Calculated properties

CsSiTe3 (P-1, No. 2) | r2SCAN+D3(BJ) (remark: doubtful) | effective mass of electrons: 0.55 mₑ